First-principles data

Within LAK on r²SCAN geometries, a Ga atom (bonded to 5 O at 1.83 to 2.09 Å) in InGaZnO4 (amorphous) (defect-free, quenched sample 8) (remark: such values missed their lab check; a learned potential made the glass) is found to have a ⁷¹Ga QCC (C_Q) of -11.6 MHz.